(010)-oriented monoclinic Ca4PAsI2 surface (space group C2/m), 6.5 Å thick by PBE => mean distance to the nearest neighbour 2.914 Å, distance between the film's outermost nuclei 4.446 Å, shortest distance between two atoms 2.670 Å
(11-20)-oriented 3R-LaCuO2 surface, 5.7 Å thick by r²SCAN => mean distance to the nearest neighbour 1.921 Å, distance between the film's outermost nuclei 3.639 Å, shortest distance between two atoms 1.787 Å
(010)-oriented monoclinic In4GaAs2Sb3 surface (space group Cm), 4.4 Å thick by r²SCAN => mean distance to the nearest neighbour 2.610 Å, distance between the film's outermost nuclei 3.449 Å, shortest distance between two atoms 2.394 Å
CdZnSeTe (space group R3m), (11-20) surface, 4.3 Å film by PBEsol => mean distance to the nearest neighbour 2.473 Å, distance between the film's outermost nuclei 2.638 Å, shortest distance between two atoms 2.389 Å
rhombohedral Al2S3 (aluminium sulfide) (space group R-3c), (0001) surface, 8.2 Å thick by PBEsol => mean distance to the nearest neighbour 2.363 Å, distance between the film's outermost nuclei 5.551 Å, shortest distance between two atoms 2.305 Å
ScN, (001) film, about 14 Å thick, with In for the outermost Sc by PBE => mean distance to the nearest neighbour 2.248 Å, height between the outermost atoms 11.49 Å, distance from a replaced site to the nearest atom of the rest of the film 2.259 Å
(100)-oriented tetragonal CaMnSi surface (space group P4/nmm), 9.7 Å thick by PBEsol => mean distance to the nearest neighbour 2.509 Å, distance between the film's outermost nuclei 8.151 Å, shortest distance between two atoms 2.265 Å
(11-20)-oriented rhombohedral Zr2NC surface (space group R-3m), 4.9 Å thick by PBEsol => mean distance to the nearest neighbour 2.236 Å, distance between the film's outermost nuclei 3.292 Å, shortest distance between two atoms 2.216 Å
(001)-oriented monoclinic Pt2Ni3 surface (space group C2/m), 12.4 Å thick by PBEsol => mean distance to the nearest neighbour 2.498 Å, distance between the film's outermost nuclei 11.24 Å, shortest distance between two atoms 2.452 Å
(0001)-oriented alpha-quartz silicon dioxide surface, 9.1 Å thick by PBEsol => mean distance to the nearest neighbour 1.595 Å, distance between the film's outermost nuclei 8.163 Å, shortest distance between two atoms 1.525 Å
(11-20)-oriented trigonal AuInTe2 surface (space group P3m1), 6.8 Å thick by PBEsol => mean distance to the nearest neighbour 2.736 Å, distance between the film's outermost nuclei 5.189 Å, shortest distance between two atoms 2.665 Å
(100)-oriented orthorhombic RbHg2 surface (space group Imma), 10.6 Å thick by PBEsol => mean distance to the nearest neighbour 3.242 Å, distance between the film's outermost nuclei 7.988 Å, shortest distance between two atoms 3.012 Å
ZrGa3, thin film exposing the (100) face, thickness ≈ 10 Å, Si substituted for the outermost Ga by PBEsol => mean distance to the nearest neighbour 2.679 Å, height between the outermost atoms 7.796 Å, distance from a replaced site to the nearest atom of the rest of the film 2.616 Å
VCo2Sn (space group Fm-3m), (110) surface, 4.2 Å film by PBEsol => mean distance to the nearest neighbour 2.339 Å, distance between the film's outermost nuclei 2.856 Å, shortest distance between two atoms 2.236 Å
L10 PdNi (space group P4/mmm), (110) surface, 7.5 Å film by PBEsol => mean distance to the nearest neighbour 2.527 Å, distance between the film's outermost nuclei 5.726 Å, shortest distance between two atoms 2.487 Å
(110)-oriented B2 cobalt aluminide surface (space group Pm-3m), 5.9 Å thick by LDA => mean distance to the nearest neighbour 2.388 Å, distance between the film's outermost nuclei 4.120 Å, shortest distance between two atoms 2.352 Å
CaZn2P2 (space group P-3m1), (11-20) surface, 6.0 Å film by r²SCAN => mean distance to the nearest neighbour 2.476 Å, distance between the film's outermost nuclei 4.235 Å, shortest distance between two atoms 2.367 Å
(11-20)-oriented trigonal CdZnS2 surface (space group P3m1), 7.9 Å thick by PBEsol => mean distance to the nearest neighbour 2.329 Å, distance between the film's outermost nuclei 6.557 Å, shortest distance between two atoms 2.243 Å
(11-20)-oriented rhombohedral CoZnTe2 surface (space group R3m), 6.2 Å thick by PBEsol => mean distance to the nearest neighbour 2.473 Å, distance between the film's outermost nuclei 4.698 Å, shortest distance between two atoms 2.177 Å
ZrTiN2 (space group R-3m), (11-20) surface, 6.3 Å film by PBE => mean distance to the nearest neighbour 2.062 Å, distance between the film's outermost nuclei 4.768 Å, shortest distance between two atoms 1.959 Å
scheelite-type LuVO4 (space group I41/a), (001) surface, 8.2 Å film by r²SCAN => mean distance to the nearest neighbour 1.810 Å, distance between the film's outermost nuclei 7.284 Å, shortest distance between two atoms 1.701 Å
(100)-oriented orthorhombic W2MoGe2Si4 surface (space group Fmm2), 9.2 Å thick by r²SCAN => mean distance to the nearest neighbour 2.531 Å, distance between the film's outermost nuclei 7.293 Å, shortest distance between two atoms 2.478 Å
SnPtTe4 (space group C2/m), (100) surface, 10.9 Å film by PBEsol => mean distance to the nearest neighbour 2.745 Å, distance between the film's outermost nuclei 8.605 Å, shortest distance between two atoms 2.689 Å
Zr2Au (space group I4/mmm), (100) surface, 5.0 Å film by PBE => mean distance to the nearest neighbour 2.898 Å, distance between the film's outermost nuclei 3.327 Å, shortest distance between two atoms 2.879 Å
rock-salt ScC (space group Fm-3m), (001) surface, 9.3 Å film by r²SCAN => mean distance to the nearest neighbour 2.310 Å, distance between the film's outermost nuclei 6.973 Å, shortest distance between two atoms 2.293 Å
(010)-oriented orthorhombic TiNbS4 surface (space group Cmmm), 8.4 Å thick by PBEsol => mean distance to the nearest neighbour 2.347 Å, distance between the film's outermost nuclei 7.958 Å, shortest distance between two atoms 2.323 Å
NiAg2Cu3 (space group C2/m), (100) surface, 4.0 Å film by PBEsol => mean distance to the nearest neighbour 2.516 Å, distance between the film's outermost nuclei 2.908 Å, shortest distance between two atoms 2.485 Å
(100)-oriented orthorhombic Pd2SnGe surface (space group Pmn21), 5.4 Å thick by LDA => mean distance to the nearest neighbour 2.493 Å, distance between the film's outermost nuclei 3.613 Å, shortest distance between two atoms 2.430 Å
(100)-oriented tetragonal PtPdSi surface (space group I-4m2), 10.1 Å thick by r²SCAN => mean distance to the nearest neighbour 2.424 Å, distance between the film's outermost nuclei 8.088 Å, shortest distance between two atoms 2.394 Å
(111)-oriented L12-ordered Fe3Pt surface, 4.2 Å thick by PBEsol => mean distance to the nearest neighbour 2.557 Å, distance between the film's outermost nuclei 2.112 Å, shortest distance between two atoms 2.545 Å
(10-10)-oriented hexagonal InGaO3 surface, 11.5 Å thick by PBEsol => mean distance to the nearest neighbour 1.971 Å, distance between the film's outermost nuclei 10.75 Å, shortest distance between two atoms 1.828 Å
(001)-oriented orthorhombic AuGa surface (space group Pnma), 9.4 Å thick by r²SCAN => mean distance to the nearest neighbour 2.623 Å, distance between the film's outermost nuclei 8.555 Å, shortest distance between two atoms 2.590 Å